[DD-PBE0 on HSE06 geometries] monoclinic ZrO2 (space group P21/c), As on O's site, charge +2, spin 1/2, on the O site with 3 Zr at a mean 2.09 Å, about C1 symmetry, nucleus: Zr with 6 O at 2.03 to 2.34 Å and 1 As at 2.86 Å, 2.86 Å from the atom with the most spin (remark: this charge is never the stable one; the isotropic part lacks core polarization): b(⁹¹Zr) (axial hf coupling, A∥ = a + 2b) = -10.2 MHz